formula & symmetry & functional & result \\
\hline
Zr9C & #160 & DFT-r2SCAN & E_form -0.20 eV/atom \\
WMoO5 & #14 & r²SCAN+rVV10 & mass density 7.45 g/cm^3; energy relative to the most stable decomposition products 32 meV/atom; cohesion energy 6.32 eV/atom; Fermi-level density of states 0.18 per eV per atom \\